Within DFT-PBE, Mg₂Zn₃Se₂Te₃ in R3m (remark: without LO-TO splitting) is found to have a highest Γ-point phonon frequency of 307 1/cm. A two-dimensional (2D) nanosheet of titanium dioxide was studied in SevenNet-0 (machine-learned potential) (remark: without LO-TO splitting), where its highest Γ-point phonon frequency equals 598 1/cm. When C (Fd-3m) is measured, the highest zone-centre phonon is 1332 cm⁻¹ (diamond, single crystal, T2g, Raman). Within DFT-PBEsol, C in Fd-3m (remark: without LO-TO splitting) is found to have a highest Γ-point phonon frequency of 1306 1/cm. Within vdW-DF2, CuAu-ordered InGaSb2 in P-4m2 (remark: without LO-TO splitting) is found to have a highest Γ-point phonon frequency of 166 1/cm.